Computed values

Compound	Symmetry	Case	Method	Result
In4AlSb5	I-4m2	(100) surface, 6.9 Å film	r²SCAN	calculated E_g^dir 0.742 eV
hexagonal Al3 Nb2 Ni1	P63/mmc	neutral Al_Nb, 36 atoms per supercell	r2SCAN+rVV10	density of states within about 0.4 eV of the Fermi energy 0.481 states/eV per atom